Calculated properties

monoclinic ZrO2, carbon atom occupying an oxygen lattice site (CO), threefold-coordinated O site, -2 charge state, free-carrier scattering neglected, defect concentration 1×10²⁰ cm⁻³ by PBEsol (partly with r²SCAN force constants) + T-matrix and Boltzmann transport (remark: the same calculation in r2SCAN missed its lab check on dopants that give free carriers; the host's anharmonic force constants fit less well than usual) -> mean inverse phonon lifetime at 1.5 THz from the defect mass difference alone 0.0012 ns⁻¹, mean inverse phonon lifetime at 2 THz from the defect mass difference alone 0.0040 ns⁻¹, mean inverse phonon lifetime at 3 THz from the defect mass difference alone 0.029 ns⁻¹, mean inverse phonon lifetime at 4 THz from the defect mass difference alone 0.45 ns⁻¹, mean inverse phonon lifetime at 6 THz from the defect mass difference alone 2.2 ns⁻¹, mean inverse phonon lifetime at 8 THz from the defect mass difference alone 12 ns⁻¹
(101) surface of α-cristobalite SiO2 with 4.9 Q³ silanols/nm², band of the antisymmetric Si-O stretch of O bonded to two Si (one mode per cell) at the reacting site after the step O-H* + SiMe2(NMe2)2 → O-SiMe(NMe2)2* + CH4, 1.6 nm² supercell by PBEsol (remark: the product may have lower forms) -> average interatomic distance in the bonds that stretch 1.627 Å
HfB2 in P6/mmm, one F atom captured by the Hf monovacancy by RPBE on rescaled r²SCAN geometries (remark: not checked against measurements) -> base-10 logarithm of the number of vacancies per host atom needed to bind half of the fluorine atoms at 100 °C -44.0, base-10 logarithm of the number of vacancies per host atom needed to bind half of the fluorine atoms at 400 °C -25.1, base-10 logarithm of the number of vacancies per host atom needed to bind half of the fluorine atoms at 800 °C -16.3
non-crystalline In2O3, In atom (bonded to 6 O; 3.37 Å from the defect) at an O vacancy (charge +2; the missing O was bonded to 3 In; nearest metals In at 2.2 Å, In at 2.4 Å, In at 2.6 Å, In at 3.0 Å and In at 3.4 Å) by HSE06 on r²SCAN geometries (remark: such values missed their lab check, which had only other elements; a learned potential made the glass) -> ¹¹⁵In quadrupolar coupling constant C_Q 157 MHz